formula	space group	system	theory	remark	result
TaC	Fm-3m	I trapped at a vacancy of Ta, I next to 6 C	r2SCAN	not checked against measurements; the small cell strains the interstitial, raising its energy	interstitial I–vacancy binding energy without zero-point correction (positive = attractive) 7.24 eV; vacancy trapping energy of interstitial iodine with zero-point correction (positive when trapping is favorable) 7.25 eV
orthorhombic RhSi (rhodium monosilicide)	Pnma, #62	one I atom captured by the Si monovacancy, I with 6 Rh and 4 Si neighbors	RPBE on rescaled r2SCAN geometries	not checked against measurements; the lowest interstitial has a host atom off its site, which may take a high barrier to reach; the small cell strains the interstitial, raising its energy	interstitial I–vacancy binding energy without zero-point correction (positive = attractive) 4.89 eV; zero-point-corrected vacancy binding energy E_bind of interstitial I (ZPE from r2SCAN, positive when binding is favorable) 4.89 eV